DFT results

Crystal & Symmetry & System & Method & Remark & Result \\
\hline
Mo2Mn2VCo & C2/m & - & AM05 & - & ΔH$_f$ -0.11 eV atom⁻¹ \\
CuNiTi$_4$ & P4/mmm, No. 123 & Zn incorporated on the Ni sublattice (Zn$_{Ni}$), 1 in 4 & MS-PBEl & doubtful: it includes the strain energy of another functional's geometry & energy of substitution 0.53 eV \\